DFT results

With DFT-r2SCAN, we obtain for a Ga atom (bonded to 4 O at 1.83 to 1.89 Å) in In-Ga-O in the amorphous phase (In:Ga at. ratio 2:1) (quenched structure 7, no defects) (remark: such values missed their lab check; a learned potential made the glass; the sign means little, as η is near 1) a quadrupole coupling C_Q of ⁷¹Ga of 13.5 MHz and a field-gradient asymmetry η of 0.90.
With HSE06 + transition-state theory with a kT/h prefactor, we obtain for the silicon dangling-bond defect with one germanium, one oxygen and one silicon neighbor close to the interface of SiO2 on Si0.5Ge0.5(001) strained to the silicon lattice constant (0.7 Å into the Si0.5Ge0.5 from interface 2, total charge 0, reaction: Si-H + HF → Si-F + H2) (remark: one path at one site in one model; the products have a lower arrangement; not checked against measurements) a log10 of the zero-point-corrected reverse rate per second (at 125 °C) of -7.9 and a log10 of the zero-point-corrected reverse rate per second (at 400 °C) of 0.9.
Calculations on a C atom (bonded to 3 H and Si; one of 3 alike) of intact adsorbed SiMe3(NMe2) on wurtzite ZnO(10-10) bearing 11.9 F per nm² after fluorination (0.75 nm⁻² coverage) with r2SCAN ΔSCF on r2SCAN+rVV10 geometries (remark: its lab check passed, but had no case like this; the surface is metastable, as it has a lower form; a bond of the surface opens) yield a core-level C 1s binding energy (from the vacuum level of the adsorbate-free surface, calibrated to one measured line) of 290.69 eV.
Calculations on MoF6 adsorbed on Si-terminated Mo3Si(110) precovered with 7.4 Cl per nm² (1.35 nm² cell) with rev-vdW-DF2 (remark: the layer rearranges into a higher form than its reference, and a lower one may exist) yield a shortest bond from adsorbate F to surface Mo of 2.11 Å, a shortest bond from adsorbate F to surface Si of 1.75 Å and a longest Mo-F bond length within the adsorbate of 2.19 Å.
Calculations on F on As's site in zinc-blende InAs [F-43m] (neutral, F relaxed off the site, like an interstitial beside a vacancy) with r2SCAN + T-matrix (remark: not checked against measurements; the host's gap nearly or wholly closes in this functional; rough, as a distortion around the defect is nearly unstable) yield a lowest resonant phonon-scattering frequency (sharp or broad, from the scattering phase shifts) of 1.1 THz.
With ωB97X-D3(BJ), we obtain for an intermediate of the gas-phase addition MoO2(acac)2 + BCl3 → MoO(BCl2O)(acac)2Cl (singlet, with both the old and the new bonds; acac: acetylacetonate) an entropy at 298 K and 1 bar relative to the separated reactants of -188.1 J/(mol K) and a total Hirshfeld charge on the first reactant's atoms of 0.28 e.
Calculations on wurtzite GaN with P on 2.08% of the anion sites (stress-free, Ga48PN47 cell) with DFT (LDA) (remark: not checked against measurements) yield a lattice constant a of 3.166 Å and a lattice constant c of 5.164 Å.
Calculations on the (Mg_{Hf}–N_{O}) defect complex in o-HfO2 [Pca2_1] (charge +3, at a 3-fold site of O, C1 symmetry, atom: the defect's N, with 2 O, 1 Hf and 1 Mg as neighbours) with DFT-r2SCAN yield a single-atom (Einstein) wavenumber (stiffest axis, with all other atoms held) of 1036 cm-1, a single-atom (Einstein) wavenumber (middle axis, with all other atoms held) of 993 cm-1 and a single-atom (Einstein) wavenumber (softest axis, with all other atoms held) of 438 cm-1.
With rev-vdW-DF2, we obtain for cyclo[CH(CH3)CH2CH2CH2CH2] adsorbed on Al-terminated D0₂₃-ZrAl3(110) a zero-point energy change on adsorption of -0.02 eV, a net Bader charge on the adsorbate of -0.10 e, a work function change on adsorption (one adsorbate per 1.47 nm²) of -0.17 eV and a highest harmonic wavenumber of the adsorbate of 2992 cm-1.
With optB86b-vdW on r2SCAN geometries, we obtain for vacancy-mediated migration of K in Al3Nb [I4/mmm] (on the Al sublattice, in a pair with one Al vacancy) (remark: not checked against measurements; an upper bound; activation energies built on it missed their lab check) a migration barrier (within the (001) plane) of 1.77 eV, a upper bound on the migration barrier (in all three dimensions) of 2.30 eV and a top of the highest hop in which the guest moves (above the lowest guest-vacancy pair) of 1.10 eV.
With RPBE on rescaled r2SCAN geometries, we obtain for the F-O pair (F off-centre on a vacant Si site and O off-centre on a vacant Ni site) in NiSi [Pnma] (MnP type structure, 96-site supercell, 4.47 Å apart, on lattice sites 4.04 Å apart, sharing no host neighbours, F beside 3 Ni, O beside 3 Si) (remark: not checked against measurements; may include binding to the vacancies beside the guests; the interaction reaches far, so further shells and periodic images may matter) a binding energy (positive if they attract) of -0.096 eV.
Calculations on a Ga atom (bonded to 4 O; 2.31 Å from the defect) at interstitial H (charge -1; as a hydroxyl; nearest metals Ga at 2.3 Å, Zn at 2.4 Å, In at 2.9 Å, Zn at 3.1 Å and In at 3.3 Å) in amorphous indium gallium zinc oxide with an atomic ratio of In:Ga:Zn = 2:1:2 with DFT-r2SCAN (remark: not checked against measurements; a learned potential made the glass; the structure isn't a minimum in HSE06; metals trap two of the electrons, and in HSE06 such forms are almost never as stable as charge +1; includes a lasting rearrangement of the glass; without the cell's charged background, about 0.2 eV higher per unit of positive charge; with the core hole its sign may differ) yield an initial-state Ga 1s binding-energy shift (relative to its element's mean in the defect-free film) of -0.33 eV and an initial-state Ga 1s binding-energy shift (relative to the same atom without the defect) of 0.21 eV.
With HSE06 on r2SCAN geometries, we obtain for a Ga atom (bonded to 5 O at 1.89 to 2.00 Å) in Ga-Zn-O in the amorphous phase (Ga:Zn at. ratio 2:1) (quenched structure 8, no defects) (remark: such values missed their lab check; a learned potential made the glass) a quadrupole coupling C_Q of ⁷¹Ga of 16.9 MHz.
Calculations on one NH3 molecule in vitreous Si4O5N2 (at one cell's bottleneck, in a ring of 8 Si, 3 N and 5 O atoms, centred 2.03 Å from the nearest atom of the undisturbed glass, closest contact H to O 1.94 Å, at the transition state) with r2SCAN+rVV10 (remark: a learned potential made the glass; a lower path may be missing) yield a harmonic wavenumber of the guest with the glass held still (7th highest mode) of 740 cm-1, a harmonic wavenumber of the guest with the glass held still (8th highest mode) of 460 cm-1, a harmonic wavenumber of the guest with the glass held still (9th highest mode) of 400 cm-1, a harmonic wavenumber of the guest with the glass held still (10th highest mode) of 310 cm-1 and a harmonic wavenumber of the guest with the glass held still (11th highest mode) of 220 cm-1.
With HISS, we obtain for a missing aluminum atom near the interface of Al0.25Ga0.75N coherently grown on GaN(0001) (1.0-Å depth in Al0.25Ga0.75N relative to interface 2, where Al0.25Ga0.75N meets the (000-1) N-face of GaN, 4 bonds to N) (remark: one site in one model; shallow levels aren't counted; the defect moves or rebonds away from this site; a broken-symmetry spin state) a stable charge with the Fermi level at the VBM of GaN of 4 e and a stable charge with the Fermi level at the CBM of GaN of -3 e.
With PBEsol on r2SCAN geometries, we obtain for an extra Mg atom in amorphous HfO2 (Fermi level at mid-gap) (remark: not checked against measurements; a learned potential made the glass) a most stable charge state of 2 e.
With rev-vdW-DF2, we obtain for an ordered monolayer of the phosphonic acid C11H23O3P (R-PO(OH)2 → RPO3H* + H*, R = undec-10-enyl, H* on a surface anion) on pristine (-111) facet of monoclinic-phase ZrO2 (Γ = 4.51 molecules nm⁻², 2/cell) (remark: a proton has passed between the heads, so the equation gives their average form) a number of gauche bonds in the tails of 0 per cell, a mean number of bonds to the surface of 1.5 per molecule and a mean bond length from the molecule's O to the surface's Zr of 2.18 Å.
Calculations on an O atom (neighbours Ga at 1.84 Å (which has 4 O), Ga at 1.85 Å (4 O), Ga at 2.13 Å (5 O)) in amorphous-phase Ga2O3 (defect-free, melt-quenched sample 7, broadened by 1 eV, energy scale aligned to the experimental peak of ZnO) with r2SCAN with half a core hole (remark: not checked against measurements; a learned potential made the glass) yield a peak cross-section of the O K-edge absorption (1st of 4 peaks) of 1.04 Mb, a peak cross-section of the O K-edge absorption (2nd of 4 peaks) of 1.03 Mb, a peak cross-section of the O K-edge absorption (3rd of 4 peaks) of 0.98 Mb and a peak cross-section of the O K-edge absorption (4th of 4 peaks) of 0.54 Mb.
With LAK on r2SCAN geometries, we obtain for an In atom (bonded to 5 O; 2.70 Å from the defect) at an O vacancy (charge +2; the missing O was bonded to 4 In; nearest metals In at 2.1 Å, In at 2.2 Å, In at 2.5 Å, In at 2.7 Å and In at 3.0 Å) in amorphous In-Ga-Zn oxide (In:Ga:Zn = 10:1:1) (remark: such values missed their lab check, which had only other elements; a learned potential made the glass; includes a lasting rearrangement of the glass) a quadrupole coupling C_Q of ¹¹⁵In of 155 MHz.
Calculations on a lone C ad-atom on Ag(110) with r2SCAN+rVV10 (remark: this method missed its lab check on barriers; the adatom is metastable, as it's lower once it enters or rearranges the surface) yield a hopping diffusion barrier in the easiest direction of 0.215 eV.
Calculations on SiGe (F-43m) with Mn on 3.12% of the Ge sites (7.3×10²⁰ cm⁻³) (ordered alloy, periodic array of neutral dopants, at the undoped r2SCAN lattice, no spin-orbit coupling) with DFT-r2SCAN (remark: not checked against measurements; its carriers are neither clearly free nor bound) yield a magnetic moment per dopant of 3 μB, a magnetic moment on Mn of 3.51 μB and a magnetic moment on Mn's neighbors of -0.30 μB.
Calculations on the (Mg_{Al}–Si_{Al}) defect complex in corundum (Al2O3) (charge 0, atom: O with 1 Si at 1.84 Å, 2 Al at 1.84 to 1.89 Å and 1 Mg at 2.11 Å, 1.8 Å from the defect) with HSE06 ΔSCF on r2SCAN geometries (remark: such values missed their lab check) yield a core-level O 1s binding-energy shift (relative to the perfect crystal) of 0.12 eV.
Calculations on bilayer CdCl2 at 0° twist with the stacking sequence AbC AbC (anion positions in capital letters, lowest atomic plane first) with HSE06 on r2SCAN+rVV10 geometries (remark: not checked against measurements) yield a calculated band gap of 5.22 eV.
With DFT-HSE06, we obtain for a vanadium-for-Al substitution in wurtzite AlN [P6_3mc] (charge 0, spin 1, about C3v symmetry, nucleus: Al with 4 N at 1.88 to 1.90 Å, 3.05 Å from the atom with the most spin, mean of 3 alike) a quadrupole coupling eQVzz/h of ²⁷Al of 1.69 MHz, a field-gradient asymmetry η of 0.73, a net spin on the atom (in its Voronoi cell) of 0.004 electrons, a net s spin on the atom (in its PAW sphere) of 0.002 electrons, a net p spin on the atom (in its PAW sphere) of 0.002 electrons and a net d spin on the atom (in its PAW sphere) of 0.001 electrons.